Simulation summary

TaBi$_2$SbO$_8$ (Cm) was studied in DFT (PBE) (remark: doubtful: it includes the strain energy of another functional's geometry), where its formation energy equals -1.8 eV per atom. Within DFT (r2SCAN), Ni4SiGe3 (Pm) is found to have a formation energy of -0.3 eV per atom.